Simulation summary

- As1 La4 S2 Sn1 [P2/m], neutral H_i center, calculated in a cell of 32 atoms: r2SCAN maximum atomic displacement in the host lattice 0.163 Å
- Ba2 Hg1 Sb2 [Cmc21], neutral V_Sb center (6-fold site), calculated in a cell of 30 atoms: r2SCAN maximum atomic displacement in the host lattice 0.543 Å
- Al4 Ta1 Ti1 [I-4m2], neutral N_i center, calculated in a cell of 24 atoms: r2SCAN maximum atomic displacement in the host lattice 0.066 Å
- Cd1 F6 Ga1 In1 [P312], neutral H_i center, calculated in a cell of 27 atoms: r2SCAN maximum atomic displacement in the host lattice 0.868 Å
- Ba1 Ir1 O6 Rh1 [P312], neutral F_i center, calculated in a cell of 27 atoms: r2SCAN maximum atomic displacement in the host lattice 0.530 Å
- PtPd8 [I4/mmm], neutral O interstitial, 27-atom cell: r2SCAN maximum atomic displacement in the host lattice 0.216 Å
- barium metaniobate (BaNb2O6) [C2/m], neutral Cu_i center, calculated in a cell of 27 atoms: r2SCAN maximum atomic displacement in the host lattice 0.661 Å
- Ge4 Ir1 Pt3 Sr2 [P-4m2], neutral Ge_i center, calculated in a cell of 30 atoms: r2SCAN maximum atomic displacement in the host lattice 0.971 Å
- As1 Ir1 Te1 [P21/c], neutral Ir_i center, calculated in a cell of 24 atoms: r2SCAN maximum atomic displacement in the host lattice 0.347 Å
- Cl6 Fe1 Fr2 Na1 [Fm-3m], neutral V_Cl center, calculated in a cell of 30 atoms: r2SCAN maximum atomic displacement in the host lattice 0.303 Å
- Co8 Mo1 [I4/mmm], neutral N_i center, calculated in a cell of 27 atoms: r2SCAN maximum atomic displacement in the host lattice 0.172 Å
- SrCoRuGe2 [I-4m2], neutral Ru interstitial, 25-atom cell: r2SCAN maximum atomic displacement in the host lattice 2.539 Å
- Cu4 Rh1 Ta1 [F-43m], neutral H_i center, calculated in a cell of 24 atoms: r2SCAN maximum atomic displacement in the host lattice 0.120 Å
- C2 Si2 U3 [I4/mmm], neutral B_i center, calculated in a cell of 35 atoms: PBEsol maximum atomic displacement in the host lattice 1.048 Å
- Hf1 O3 Ra1 [Pm-3m], neutral O_i center, calculated in a cell of 35 atoms: r2SCAN maximum atomic displacement in the host lattice 0.347 Å
- TaRu3B [Pm-3m], neutral Ta interstitial, 40-atom cell: r2SCAN maximum atomic displacement in the host lattice 0.750 Å